When hexagonal SrPdN (space group P63/mmc, #194) is calculated with r²SCAN, the magnetic moment per atom is 0.00 μ_B/atom.